Simulation summary

## amorphous InGaZnO4 with a low mass density of 5.53 g cm⁻³, O atom (bonded to 2 In and 1 Ga; 3.02 Å from the defect) at an O vacancy holding two H (charge +2; as one H on metal and a hydroxyl; the missing O was bonded to 4 In; nearest metals In at 2.3 Å, In at 2.3 Å, In at 2.3 Å, In at 2.6 Å and Ga at 3.6 Å)
LAK on r2SCAN geometries results
remark: such values missed their lab check; a learned potential made the glass
quadrupole coupling C_Q of ¹⁷O: 4.65 MHz